With r2SCAN, we obtain for PtAl2 (platinum dialuminide) [#225] (CaF2-type, under pure shear stress on (111) along [-1-12]) an initial shear modulus of 40 GPa. With r²SCAN molecular dynamics, we obtain for the recoil ejection of SiHBr from the surface of clean Si(100)-p(2×2) buckled-dimer surface after addition of 5.1 HBr per nm² (10.37 eV of recoil energy imparted along the outward normal to the entire SiHBr moiety, attached via 2 Si–Si bonds with its Si lying 2.12 Å beneath the topmost atom, 1.18 nm² simulation cell, 0 K, single run) a spin magnetic moment within the atom-centered spheres of the SiHBr at 13.53 fs into the trajectory of 0.00 Bohr magnetons, a spin magnetic moment within the atom-centered spheres of the SiHBr at 26.5 fs into the trajectory of 0.00 Bohr magnetons, a spin magnetic moment within the atom-centered spheres of the SiHBr at 39.7 fs into the trajectory of 0.00 Bohr magnetons, a spin magnetic moment within the atom-centered spheres of the SiHBr at 57.3 fs into the trajectory of 0.00 Bohr magnetons, a spin magnetic moment within the atom-centered spheres of the SiHBr at 74.9 fs into the trajectory of 0.41 Bohr magnetons and a spin magnetic moment within the atom-centered spheres of the SiHBr at 96.9 fs into the trajectory of 0.22 Bohr magnetons. Calculations on gaseous Ti(GeH3)(NMe2)3 (name: tris(dimethylamido)(germyl)titanium) with ωB97M-V without VV10//ωB97X-D3(BJ) (remark: not checked against measurements) yield a static electronic polarizability (α_xx + α_yy + α_zz)/3 of 27.8 Å^3. With PBEsol ΔSCF on r²SCAN+rVV10 geometries, we obtain for a C atom (bonded to H and 2 C, and to Co of the surface; one of 2 alike) of intact adsorbed Mo(C6H6)2 on clean (0001) surface of cobalt (θ = 1.19 nm⁻²) (remark: its lab check passed, but had no case like this; partly dissociated, with a bond stretched by over 18%) a C 1s binding energy (referenced to the Fermi level, calibrated to one measured line) of 283.91 eV. Calculations on an O atom (bonded to 2 Ga and 1 Zn; to 1 In, 2 Ga and 1 Zn without the defect; 3.20 Å from the defect) at interstitial H (charge +1; as a hydroxyl; nearest metals Ga at 2.6 Å, In at 2.7 Å, In at 2.7 Å, Ga at 3.0 Å and Zn at 3.4 Å) in amorphous InGaZnO4 with HSE06 on r²SCAN geometries (remark: such values missed their lab check; a learned potential made the glass; includes a lasting rearrangement of the glass) yield a ¹⁷O QCC (C_Q) of 3.66 MHz. With B3LYP-D4/C-PCM, we obtain for the intermediate in the aqueous cleavage of the Si-N bond of Si(CH3)3-NHSiH3 (a cluster model of SiCN) by F⁻ with NH4⁺ (3 further explicit waters, etchant at 1 mol/L, its parts already together, associative path; at this point: adduct) a silicon–nitrogen separation along the bond to the leaving group of 2.117 angstrom, a new Si–F bond length of 1.882 angstrom and an angle between the newly formed bond and the leaving-group bond of 179 °. Calculations on an O atom (bonded to 1 In and 3 Zn at 1.99 to 2.27 Å) in a-InZnO (In:Zn = 1:2) (no defects, quench #5) with r²SCAN with semicore states (remark: such values missed their lab check; a learned potential made the glass; the sign means little, as η is near 1) yield a ¹⁷O QCC (C_Q) of -3.75 MHz. Calculations on a Zn atom (bonded to 4 O at 1.90 to 2.10 Å) in amorphous oxide with a metal composition of In:Ga:Zn = 1:1:2 (no defects, quench #7) with r²SCAN with semicore states (remark: such values missed their lab check; a learned potential made the glass) yield a ⁶⁷Zn quadrupolar coupling constant C_Q of -20.5 MHz. With HISS + transition-state theory with a kT/h prefactor, we obtain for a Si dangling bond (backed by two O and one Si) near the interface of SiO2 on Si(001) (model 2) (0.9 Å into the amorphous SiO2 from interface 1, total charge 0, reaction: Si-F + H2O → Si-OH + HF) (remark: one path at one site in one model; the products have a lower arrangement; not checked against measurements) a log10(k_rev/s⁻¹) with zero-point energy correction at 125 °C of -0.4 and a log10(k_rev/s⁻¹) with zero-point energy correction at 400 °C of 5.3. Calculations on the sublimation Ga2(C3H7S)6(s) → Ga2(C3H7S)6(g) (C3H7S has SMILES CC(C)[S-]) (molecular crystal (P-1, 1 f.u. per primitive cell), hypothetical Al-analogue packing, disordered crystal modelled with a single ordered arrangement) with r²SCAN-D4//rev-vdW-DF2 (remark: the same calculation in rev-vdW-DF2 missed its lab check on differences between like compounds) yield a ΔH_subl at T = 298 K of 140.0 kJ/mol. With PBEsol, we obtain for Cu (copper) [#225] (tensile loading in the [211] direction, uniaxial stress state) a tensile Cauchy stress σ at a strain of 1% of 1.60 GPa, a tensile Cauchy stress σ at a strain of 2.5% of 3.96 GPa, a tensile Cauchy stress σ at a strain of 5% of 7.40 GPa and a tensile Cauchy stress σ at a strain of 7.5% of 10.2 GPa. Calculations on the reaction Si-C + H2S → Si-SH + H-C of one molecule with one Si-C bond in hydrogenated amorphous silicon carbide (SiC:H) with 42% H (modelled as Si40C44H60) (at one 1.9 Å bond picked as typical, with the attacked Si bonded to 4 C, and the leaving C to 2 H and 2 Si at angles of 106°, 108° and 109° to the bond, at the transition state) with r²SCAN+rVV10 (remark: the glass is a bond-switching model; other bonds change too; the highest of 2 saddles) yield a net charge on the attacked Si by Bader partitioning of 2.46 e, a QTAIM charge of the leaving C atom of -0.73 e, a Bader charge of the sulfur from the molecule of -0.49 e and a transferred-H Bader charge of 0.06 e. With r²SCAN with HSE06 band edges, we obtain for an interstitial Pt atom (Pt_i) in ordered Mg0.5Zn0.5O [#26] (ordered alloy) (remark: a lower state may be missing; spin-orbit coupling matters here, and is left out; less sure for a partly filled d or f shell; the host's gap may be too narrow) a charge-state transition level (+2/+1) referenced to the VBM of 1.37 eV, a charge-state transition level (+2/+1) under the CBM of 2.50 eV, a charge-state transition level (+1/0) referenced to the VBM of 1.97 eV and a charge-state transition level (+1/0) under the CBM of 1.90 eV. Calculations on O-site N (N_O) in alpha-aluminium oxide (spin magnetic moments of 1 and 0 μB in charge states +4 and +3, respectively) with DD-r²SCAN (remark: it has rearranged away from the named sites; the same atoms are lower as another defect; an unsure charge correction) yield a mass-weighted displacement ΔQ between charge states +4 and +3 of 1.95 amu^½ Å and a peak atomic displacement for the +4/+3 charge-state pair of 0.24 angstrom. With optB88-vdW//rev-vdW-DF2, we obtain for *CH3CHCH → *CH2CHCH + *H over Rh(100) (remark: not checked against measurements) a ΔE of reaction with adsorbates at infinite separation of -0.33 eV. Calculations on a C atom (bonded to 2 H and 2 C; one of 3 alike) of intact adsorbed Y(EtCp)3 on α-cristobalite SiO2(101) with 4.9 single silanols per nm² (coverage 0.61 per nm²) with r²SCAN ΔSCF on r²SCAN+rVV10 geometries (remark: its lab check passed, but had no case like this) yield a C 1s BE (vs. E_vac of the adsorbate-free surface, one-point calibration to experiment) of 290.03 eV. With r²SCAN+rVV10, we obtain for the removal of one surface atom as PdO(g) on Pd(111) + 5.1 O/nm² (adsorbed on the bare surface) (A = 0.79 nm² per surface cell) (remark: not checked against measurements; a rebuilt layer, which a real surface needn't reach; an upper bound; its electronic state is in doubt; r2SCAN+rVV10's magnetism here may be an artefact) a removal energy of the most easily removed site found, with surface species providing any ligands of 6.14 eV. With r2SCAN, we obtain for Ni on B's site in zinc-blende BP [F-43m] (charge +1) (remark: rough, as its electronic state depends on the k-points) a Ni–P distance to the 2 nearest P neighbors of 2.08 angstrom, a longitudinal force constant Φ_L(Ni–P) for the 2 P atoms nearest to Ni of 13.6 eV/Å², a 3rd to 4th shortest Ni–P interatomic distance of 2.14 angstrom and a k_stretch(Ni–P) for the 3rd–4th nearest P of 9.2 eV/Å². Calculations on a F–vacancy defect pair (F_O–v_Zn) in wurtzite zinc(II) oxide [#186] (spin magnetic moments of 1 and 0 μB in charge states 0 and -1, respectively) with HISS (remark: from an extrapolated curve; such barriers missed their lab check, and real ones can be far lower) yield a classical barrier to hole trapping by the defect in charge state -1, from configuration-coordinate curves of 0.05 eV. With PBEsol ΔSCF on HSE06 geometries, we obtain for a Si atom (bonded to 4 O at 1.61 to 1.62 Å; 4.5 Å into the amorphous SiO2 from the interface) in a stack of SiO2 on diamond(111) (remark: atoms' shifts narrowly missed their lab check; one small model of the interface; the frozen core made Si's shifts 12% too large in test molecules) an E_B − ⟨E_B⟩ for Si 2p (average taken inside the amorphous SiO2) of 0.00 eV, a Si 2p binding-energy shift in the initial-state approximation, referenced to the mean line inside the amorphous SiO2 layer of 0.00 eV and a Si 2p binding-energy shift due to final-state effects (reference: average line inside the amorphous SiO2 film) of 0.00 eV. With rev-vdW-DF2, we obtain for the reaction NiCp(NO)* → Ni(NO)* + (Cp)* on Ni-terminated δ-Ni2Si(100) (axes b < a < c) precovered with 22.9 Ni per nm² (lateral cell area: 1.05 nm²) (remark: this method missed its lab check on clean surfaces' barriers; the saddle has no imaginary mode on a rigid slab; the clean surface was searched harder than the layer) a ΔE_TS relative to the clean surface (gas-phase reference for both) of -1.76 eV. Calculations on an O atom (bonded to 1 Si at 1.57 Å and 1 La at 2.24 Å with an angle of 120°; bonded to the added La; 3.5 Å into the amorphous SiO2 from the electrode's outer plane) at La on Si's site (3.9 Å into the amorphous SiO2 from the electrode's outer plane) in a stack of amorphous SiO2 film with Mo(110) top and bottom electrodes and 1.8 × 10¹⁴ cm⁻² of extra oxygen with LAK ΔSCF on r²SCAN geometries (remark: atoms' shifts narrowly missed their lab check; one small model of the interface; the stack has a lower, rebuilt form; includes a wider rearrangement of the stack; atoms move off their sites) yield an O 1s core-level shift relative to the same atom in the defect-free structure of -2.54 eV. Calculations on a S–vacancy defect pair (S_N–v_Ga) in wurtzite gallium(III) nitride (spin magnetic moments of 2 and 1 μB in charge states 0 and -1, respectively) with DD-r²SCAN + one-dimensional multiphonon theory with HSE06 coupling (remark: from an extrapolated curve; other routes probably dominate; such values missed their lab check badly, and real capture can be far faster) yield a hole capture cross section by direct multiphonon emission at 300 K for the defect in charge state -1 of 5.7e-20 cm². Calculations on a Zn atom (bonded to 4 O; 3.99 Å from the defect) (the lower in coupling of 2 such) at an O vacancy with one H 3.0 Å away (charge -1; as H on metal; the missing O was bonded to 1 In and 3 Zn; the metals nearest to the vacant site are Zn at 1.4 Å, Zn at 1.5 Å, In at 2.1 Å, Zn at 2.5 Å and Zn at 3.2 Å) in amorphous In-Zn oxide (In:Zn = 1:3) with HSE06 on r²SCAN geometries (remark: such values missed their lab check; a learned potential made the glass; it may ionize in a larger cell; metals trap two of the electrons, and in HSE06 such forms are almost never as stable as charge +1) yield a ⁶⁷Zn quadrupolar coupling constant C_Q of -13.3 MHz. Calculations on a N–Se defect pair (N_As–Se_As) in ZB gallium(III) arsenide (charge 0, spin 1/2, about Cs symmetry, nucleus: Ga with 4 As at 2.45 to 2.47 Å, 7.61 Å from the atom with the most spin, mean of 2 alike) with r²SCAN on HSE06 geometries (remark: this charge is never the stable one; the cell is far too small for this state; rough, as it's sensitive to the k-mesh; the isotropic part lacks core polarization; in a test radical the isotropic part was over 25% off the all-electron value) yield an A_iso(⁶⁹Ga) of 153 MHz and a b(⁶⁹Ga) (axial hf term, A∥ = a + 2b) of 2.28 MHz. With r²SCAN+rVV10//rev-vdW-DF2, we obtain for the reaction Ti(CH3)Cl3* → Ti(CH3)Cl2* + Cl* on Al-terminated γ-TiAl(110) precovered with 6.6 C2H5 per nm² (lateral cell area: 1.37 nm²) (remark: the same calculation in rev-vdW-DF2 missed its lab check on clean surfaces' barriers; the surface itself rearranges; an adsorbed state may be short-lived; the barrier may be far too high, as the path may not begin at the reactant's lowest pose; the layer rearranges into a higher form than its reference, and a lower one may exist; may include a further rebuilding of the surface; the barrier may be far too high, as the top wasn't joined to the reactant; no saddle, as the path falls straight to the products; the slab's lower magnetic state isn't used) an energy of the highest point on the proposed path relative to the adsorbed reactant of 1.53 eV. Calculations on a bilayer of H-WSTe (S-W-Te from the bottom) in AbA BcB stacking (sites labeled bottom to top, uppercase for anions and lowercase for cations) with r²SCAN+rVV10 (remark: rough, as the gap is nearly or fully closed) yield an interlayer distance between facing atomic planes of 3.304 angstrom, an interlayer shear mode (SM) frequency for rigid layers of 15.4 cm⁻¹ and an out-of-plane rigid-layer mode frequency of 25.0 cm⁻¹. With HSE06, we obtain for a-In-Ga-Zn-O (In:Ga:Zn = 3:1:1) containing an F_i defect (site where it relaxes to a fluoride ion in the -1 charge state, d(F–In) = 2.17, 2.29, 2.35 Å, E_F = E_C, μ_F = ½E(F2)) (remark: a learned potential made the glass; not checked against measurements; one site in one model) a formation energy of the defect in the -1 charge state of -3.11 eV. With HSE06, we obtain for Hf on La's site next to Hf on La's site in hexagonal La2O3 [P-3m1] (in its lowest form at each charge) (remark: depends on the cell's size; its two charges lie on unlike sites or axes; it may have changed its form; not checked against measurements) a thermodynamic transition level ε(0/-2) relative to the valence band maximum at a hydrostatic volumetric strain of -1.5% of 5.128 eV and a CTL (0/-2) from the valence band edge at +1% strain, [100] uniaxial loading, most favourable orientation of 5.087 eV. With RPBE, we obtain for N diffusion along the (11-21)[1-100] symmetric tilt grain boundary in hcp Ti (remark: the same calculation in r2SCAN missed its lab check) an excess energy of N on an interstitial site over the most favorable N configuration there of 0.00 eV. Calculations on N(CH3)2 ligand loss from adsorbed Mo(N(CH3)2)2, Mo(N(CH3)2)2* → Mo(N(CH3)2)* + N(CH3)2*, on the Si-terminated Mo5Si3(110) surface with rev-vdW-DF2 (remark: this method missed its lab check) yield an E_TS − E_IS, with the adsorbed reactant as initial state of 0.54 eV. With ωB97X-D3(BJ), we obtain for the abstraction transition state of Al(C2H5)3(g) + H(g) → Al(CH3CH)(C2H5)2(g) + H2(g) (doublet-state reaction) a modulus of the imaginary frequency ω‡ of 1327 cm⁻¹, a Σq_Hirshfeld (atoms of reactant 1) of 0.04 e and a sum of atomic spin populations over the first reactant of 0.51.